First-principles data

- 4H-SiC:Al ([Al] = 10^20.2 cm⁻³, growth temperature 2000 °C, anion share 1): r2SCAN log10 of the holes per cm³ 19.77, log10 of the compensating charge per cm³ 15.68, supersaturation -0.281 eV
- Ca3Ni7B2 in R-3m, (0001) surface: PET-MAD (on structures that it relaxed, not DFT) barrier to splitting gaseous N2 by a learned potential, which relaxed the structures 0.00 eV, barrier to splitting adsorbed N2 by a learned potential, which relaxed the structures 1.33 eV
- Si: silicon with 1 Ge and 1 Sb added, and 3 Si removed, in charge state −1, structure 417c32: PBEsol energy from the start -1.05 eV
- Al5B11Be4O28 in P1: r²SCAN calculated least direct gap 7.09 eV